Calculated properties

formula & space group & case & method & remark & formation energy [eV] \\
\hline
Ge$_2$SbGaTe$_5$ & No. 156 & neutral Sb antisite on the Te site ($\mathrm{Sb_{Te}}$) (next to 3 Ga), 36-site supercell, all Δμ = 0 relative to the elemental phases & DFT-LDA & doubtful: it includes the strain energy of another functional's geometry & 0.66 \\
hexagonal graphite (C) & - & neutral H at an interstitial site ($\mathrm{H_{i}}$), 36-site supercell, all Δμ = 0 relative to the elemental phases & PET-OMat-S (machine-learned potential) & doubtful: it includes the strain energy of another functional's geometry & 1.20 \\
Sn$_2$Pt$_2$S$_7$Se & No. 156 & neutral Sn interstitial ($\mathrm{Sn_{i}}$), 36-site supercell, all Δμ = 0 relative to the elemental phases & PET-OMat-S+D3(BJ) (machine-learned potential) & - & 0.78 \\
Ru3Ga & P63/mmc & neutral Ru-on-Ga antisite, 24-atom cell, Ga-rich & PET-MAD-S 1.6 (machine-learned potential) & - & -0.73 \\